clean Cu(111) surface, tetrakis(dimethylamido)hafnium adsorbed on a full inhibitor layer of benzotriazole (bound by benzotriazole → C6H4N3* + ½ H2; 4.7 per nm²), less one molecule per cell,, slab cell with a surface area of 1.48 nm² by optB88-vdW//r²SCAN+rVV10 (remark: not checked against measurements) → molecular adsorption energy (negative if bound) -0.89 eV
clean Ru(0001) surface, tricarbonyl(trimethylenemethane)ruthenium adsorbed, slab cell with a surface area of 1.01 nm² by RPBE//r²SCAN+rVV10 (remark: not checked against measurements; the adsorbed molecule has a nearly broken bond) → molecular adsorption energy (negative if bound) -0.93 eV
clean W(110) surface, tetrakis(dimethylamido)hafnium adsorbed on a full inhibitor layer of hexanethiol (bound by HexSH → C6H13S* + ½ H2; 6.1 per nm²), less one molecule per cell,, slab cell with a surface area of 1.48 nm² by r²SCAN+rVV10 (remark: not checked against measurements; the reference layer relaxed to a lower form) → molecular adsorption energy (negative if bound) -0.75 eV
amorphous SiO2 with 4.1 OH/nm², tricarbonyl(2,3-dimethylbutadiene)ruthenium adsorbed on a full inhibitor layer of trimethoxy(propyl)silane (bound by Si(nPr)(OMe)3 + H* → SiC5H13O2* + CH4O; 2.8 per nm²), slab cell with a surface area of 1.45 nm² by optB88-vdW//r²SCAN+rVV10 (remark: not checked against measurements; one patch of a glass that a learned potential made; the slab has a lower form) → molecular adsorption energy (negative if bound) -0.78 eV
bare TiN(100), (1-ethyl-1,4-cyclohexadiene)(ethylbenzene)ruthenium adsorbed on a full inhibitor layer of acetylacetone (enol) (bound by Hacac → C5H7O2* + ½ H2; 3.4 per nm²), less one molecule per cell,, 1.78 nm² cell by optB88-vdW//r²SCAN+rVV10 (remark: not checked against measurements; its electronic state is in doubt) → molecular adsorption energy (negative if bound) -0.90 eV
amorphous Si3N4 with surface densities of 4.3 NH2 and 4.3 NH per nm², tricarbonyl(trimethylenemethane)ruthenium adsorbed on a full inhibitor layer of 1,2,4-triazole (bound by triazole + NH2* → C2H2N3* + NH3; 3.4 per nm²), less one molecule per cell,, slab cell with a surface area of 1.16 nm² by HSE06-D3(BJ)//r²SCAN+rVV10 (remark: not checked against measurements; one patch of a glass that a learned potential made; the slab has a lower form) → molecular adsorption energy (negative if bound) -0.80 eV
amorphous Al2O3 with 7.2 OH/nm², trimethylaluminium adsorbed on a full inhibitor layer of aniline (bound by aniline + OH* → C6H6N* + H2O; 4.5 per nm²), slab cell with a surface area of 1.11 nm² by ωB97M-V//r²SCAN+rVV10 (remark: not checked against measurements; one patch of a glass that a learned potential made; the slab has a lower form) → molecular adsorption energy (negative if bound) -0.52 eV